{"compound": "CaPtP", "space_group": "Pmc21", "system": "(110) surface, 11.5 Å film", "method": "rev-vdW-DF2", "remark": "doubtful: it includes the strain energy of another functional's geometry", "γ_surf [J m⁻²]": 1.51}